{"compound": "Co₃VSc₂", "space_group": "#166", "method": "DFT (r2SCAN)", "phonon cutoff energy [meV]": 39}
{"compound": "Re3N", "space_group": "P-6m2", "method": "PBEsol + spin-orbit coupling", "phonon cutoff energy [meV]": 76}
{"compound": "SnAuNb₂", "space_group": "#139", "method": "DFT (r2SCAN)", "phonon cutoff energy [meV]": 29}
{"compound": "AlLuSi", "space_group": "#63", "method": "DFT (r2SCAN)", "phonon cutoff energy [meV]": 47}
{"compound": "1T-Nb₂CS₂", "method": "DFT (r2SCAN)", "phonon cutoff energy [meV]": 74}
{"compound": "TaTiC₂", "space_group": "#166", "method": "PBEsol + spin-orbit coupling", "phonon cutoff energy [meV]": 90}
{"compound": "A15 Mo₃Ge", "method": "DFT (r2SCAN)", "phonon cutoff energy [meV]": 38}
{"compound": "rock-salt ThC", "space_group": "Fm-3m", "method": "PBEsol + spin-orbit coupling", "phonon cutoff energy [meV]": 59}
{"compound": "Sn₂Rh₂La", "space_group": "#129", "method": "DFT (r2SCAN)", "phonon cutoff energy [meV]": 28}
{"compound": "Ca2ZrIr3", "space_group": "P63/mmc", "method": "PBEsol + spin-orbit coupling", "phonon cutoff energy [meV]": 32}
{"compound": "Al₂Rh₃Ta", "space_group": "#123", "method": "PBEsol + spin-orbit coupling", "phonon cutoff energy [meV]": 50}
{"compound": "W2CoB2", "space_group": "Immm", "method": "PBEsol + spin-orbit coupling", "phonon cutoff energy [meV]": 86}
{"compound": "Al₃InN₄", "space_group": "#8", "system": "n-type conduction", "method": "PBEsol on HSE06 bands", "phonon cutoff energy [meV]": 106}
{"compound": "PtCoO₂", "space_group": "#166", "method": "PBEsol + spin-orbit coupling", "phonon cutoff energy [meV]": 89}
{"compound": "Cu₄Tb₃Si₄", "space_group": "#71", "method": "DFT (r2SCAN)", "phonon cutoff energy [meV]": 50}
{"compound": "Cu₂O", "space_group": "#224", "system": "hole transport", "method": "PBEsol on HSE06 bands + spin-orbit coupling", "phonon cutoff energy [meV]": 83}
{"compound": "Hf4AlAs", "space_group": "I422", "method": "PBEsol + spin-orbit coupling", "phonon cutoff energy [meV]": 44}
{"compound": "Ta4Nb", "space_group": "I4/m", "method": "PBEsol + spin-orbit coupling", "phonon cutoff energy [meV]": 25}
{"compound": "Mo₂C", "space_group": "#58", "method": "DFT (r2SCAN)", "phonon cutoff energy [meV]": 86}
{"compound": "Ta₃TiC₄", "space_group": "#221", "method": "DFT (r2SCAN)", "phonon cutoff energy [meV]": 90}
{"compound": "white tin (Sn)", "method": "DFT (r2SCAN)", "phonon cutoff energy [meV]": 17}
{"compound": "SnPtSm", "space_group": "#189", "method": "DFT (r2SCAN)", "phonon cutoff energy [meV]": 22}
{"compound": "Heusler AlHfCu₂", "space_group": "#225", "method": "PBEsol + spin-orbit coupling", "phonon cutoff energy [meV]": 36}
{"compound": "Dy₄Sb₃", "space_group": "#220", "method": "DFT (r2SCAN)", "phonon cutoff energy [meV]": 19}